First-principles data

r2SCAN gives Na₃Sc₂Se₆Tm [C2/m, monoclinic] a VB1–VB2 splitting of 0.00 eV.
HSE06 gives FeO₇P₂ [Cc, monoclinic] a calculated band gap of 2.2 eV.